Simulation summary

[LDA] stishovite (SiO2) (P42/mnm): hole conductivity effective mass (directional harmonic mean) = 1.264 m₀
[r²SCAN] ordered MoSe₁.₅Te₀.₅ (P3m1, no. 156): hole conductivity effective mass (directional harmonic mean) = 1.072 m₀